Compound  Symmetry  Functional  Effective mass of holes in the a–b plane [m₀]  Hole mass parallel to the c-axis [m₀]
FrF2  I4/mmm  r2SCAN meta-GGA  20  7.7
ordered Ba0.25Ca0.75CO3  R32  r2SCAN meta-GGA  4.5  8.7